* the reaction MoO2Br2* → MoOBr2* + O* on Mo(110) precovered with 3.6 Br per nm², 1.12 nm² cell: rev-vdW-DF2 (remark: the layer rearranges into a higher form than its reference, and a lower one may exist) Mo-O distance in the transition state (breaking bond) 2.67 Å, magnitude of the transition state's imaginary frequency (rigid slab) 79 cm-1, net Bader charge on the adsorbate in the transition state -2.22 e, zero-point correction to the forward barrier -0.02 eV